{"compound": "two-atom system of uncharged Br and I in free space", "system": "lowest state found, referenced to the free atoms", "method": "scalar-relativistic Hartree-Fock", "remark": "not checked against measurements", "interaction energy at a separation of 2.2 Å [eV]": 0.059, "interaction energy at a separation of 2.4 Å [eV]": -0.669}
{"compound": "two-atom system of uncharged Se and Te in free space", "system": "lowest state found, referenced to the free atoms", "method": "scalar-relativistic Hartree-Fock", "remark": "not checked against measurements", "interaction energy at a separation of 0.3 Å [eV]": 10472.0, "interaction energy at a separation of 0.35 Å [eV]": 7123.0, "interaction energy at a separation of 0.4 Å [eV]": 5009.9, "interaction energy at a separation of 0.45 Å [eV]": 3526.3, "interaction energy at a separation of 0.5 Å [eV]": 2561.1, "interaction energy at a separation of 0.6 Å [eV]": 1458.7}